Calculated properties

gaseous Ru(C2H4)⁻, doublet, anion of: (ethylene)ruthenium / ωB97X-D3(BJ) / central atom–ligand distance d(Ru–C): 2.045 Å
gaseous RuMe2⁺, quartet, cation of: dimethylruthenium / ωB97X-D3(BJ) / central atom–ligand distance d(Ru–C): 1.984 Å / angle C-Ru-C: 108 deg
reactant complex of the gas-phase ligand exchange Ru(EtCp)(dmpd) + Al(CH3)3 → Ru(dmpd)(CH3) + Al(EtCp)(CH3)2, singlet; dmpd: 2,4-dimethylpentadienyl / ωB97X-D3(BJ) / Ru–C separation for the bond that undergoes scission in the reaction: 2.18 Å / Mayer bond order (MBO) of the Ru–C bond cleaved during the reaction: 2.40 / Al–C separation for the bond that undergoes scission in the reaction: 1.99 Å / Mayer bond order (MBO) of the Al–C bond cleaved during the reaction: 1.06 / d(Ru–C) for the bond formed by the reaction: 3.84 Å / Mayer bond order of the Ru–C bond formed in the reaction: 0.00
reactant complex of the gas-phase reaction Ru(EtCp)(dmpd) + C6H5OH → Ru(OC6H5)(EtCp) + Hdmpd, singlet; second reactant: a molecular model of a phenolic hydroxyl; surface modeled: an oxidised carbon mask, or a resist; Hdmpd: 2,4-dimethyl-1,3-pentadiene, dmpd: 2,4-dimethylpentadienyl / ωB97X-D3(BJ) / Ru–C separation for the bond that undergoes scission in the reaction: 2.14 Å / Mayer bond order (MBO) of the Ru–C bond cleaved during the reaction: 2.96 / H–O separation for the bond that undergoes scission in the reaction: 0.98 Å / Mayer bond order (MBO) of the H–O bond cleaved during the reaction: 0.89 / d(Ru–O) for the bond formed by the reaction: 3.55 Å / Mayer bond order of the Ru–O bond formed in the reaction: 0.00
product complex of the gas-phase reaction RuCp2 + SiCl(OSiH3)3 → RuCpCl + Si(OSiH3)3(cyclo[CHCHCHCHCH]), singlet; second reactant: a molecular model of a chloride; surface modeled: silica / ωB97X-D3(BJ) / Ru–C separation for the bond that undergoes scission in the reaction: 5.10 Å / Mayer bond order (MBO) of the Ru–C bond cleaved during the reaction: 0.00 / Si–Cl separation for the bond that undergoes scission in the reaction: 3.60 Å / Mayer bond order (MBO) of the Si–Cl bond cleaved during the reaction: 0.06 / d(Ru–Cl) for the bond formed by the reaction: 2.37 Å / Mayer bond order of the Ru–Cl bond formed in the reaction: 0.71
gaseous Ru(CO)3(tBu-dad), tBu-dad: 1,4-di-tert-butyl-1,4-diazabutadiene / PBE0-D3(BJ) / Ru-C internuclear separation (center-ligand): 1.887 Å / Ru-N internuclear separation (center-ligand): 2.073 Å / intrinsic atomic orbital charge on the central Ru: 0.67 e / Q_Bader of the central Ru: 0.94 e
gaseous Ru(CO)(NH3), name: ammine(carbonyl)ruthenium / ωB97X-D3(BJ) / Ru–C distance: 1.827 Å / Ru–N distance: 2.240 Å / C-Ru-N bond angle: 179 deg
intermediate of the gas-phase ligand exchange Ru(dmpd)2 + Al(CH3)3 → Ru(dmpd)(CH3) + Al(dmpd)(CH3)2, singlet, with both the old and the new bonds; dmpd: 2,4-dimethylpentadienyl / ωB97X-D3(BJ) / Ru–C separation for the bond that undergoes scission in the reaction: 2.14 Å / Mayer bond order (MBO) of the Ru–C bond cleaved during the reaction: 2.68 / Al–C separation for the bond that undergoes scission in the reaction: 2.13 Å / Mayer bond order (MBO) of the Al–C bond cleaved during the reaction: 0.55 / d(Ru–C) for the bond formed by the reaction: 2.25 Å / Mayer bond order of the Ru–C bond formed in the reaction: 0.59
reactant complex of the gas-phase reaction Ru(dmpd)2 + Si(OH)4 → Ru(OSi(OH)3)(dmpd) + Hdmpd, singlet; second reactant: a molecular model of a silanol, in a model with no Si-H; surface modeled: silica; Hdmpd: 2,4-dimethyl-1,3-pentadiene, dmpd: 2,4-dimethylpentadienyl / ωB97X-D3(BJ) / Ru–C separation for the bond that undergoes scission in the reaction: 2.16 Å / Mayer bond order (MBO) of the Ru–C bond cleaved during the reaction: 2.80 / H–O separation for the bond that undergoes scission in the reaction: 0.98 Å / Mayer bond order (MBO) of the H–O bond cleaved during the reaction: 0.84 / d(Ru–O) for the bond formed by the reaction: 3.76 Å / Mayer bond order of the Ru–O bond formed in the reaction: 0.00
the transition state of the gas-phase reaction Ru(C2H5)Cp(CO)2 + cyclo[OSiH2OSiH2OSiH2OSiH2] → Ru(OSiH2OSiH2OSiH2OSiH2CH2CH3)Cp(CO)2, singlet path; second reactant: a molecular model of a siloxane ring of four Si; surface modeled: silica / ωB97X-D3(BJ) / length of the breaking Ru–C bond: 3.07 Å / Mayer bond index of the breaking Ru···C bond: 0.08 / length of the breaking Si–O bond: 1.74 Å / Mayer bond index of the breaking Si···O bond: 0.79 / r(Ru–O) for the bond being formed: 2.71 Å / BO_Mayer(Ru–O) of the forming bond: 0.11
gas-phase reaction Ru(EtCp)2 + Si(NH2)4 → Ru(NHSi(NH2)3)(EtCp) + EtCpH, second reactant: a molecular model of an amino group; surface modeled: silicon nitride; EtCpH: 1-ethylcyclopentadiene / ωB97X-D3(BJ) / Ru–C bond distance (reacting bond, first reactant): 2.16 Å / Ru–C Mayer bond order in the first reactant (reacting bond): 2.42 / q_Hirshfeld(Ru) in the first reactant: 0.30 e / d(H–N) of the reacting bond in the second reactant: 1.01 Å / H-N Mayer BO (reacting bond, reactant 2): 0.95
the gas-phase reaction RuCp2 + Si(CH3)(OSiH3)3 → Ru(CH3)Cp + Si(OSiH3)3(cyclo[CHCHCHCHCH]), second reactant: a molecular model of a methyl; surface modeled: a low-k organosilicate / ωB97X-D3(BJ) / d(Ru–C) of the new bond in the first product: 2.05 Å / MBO(Ru–C) for the new bond in the first product: 0.94 / q_Hirshfeld(Ru) in product 1: 0.37 e / Si–C internuclear separation for the new bond in the second-listed product: 1.87 Å / Si-C Mayer BO (bond formed, product 2): 0.98 / partial atomic charge (Hirshfeld) of the reaction-center Si in product 2: 0.56 e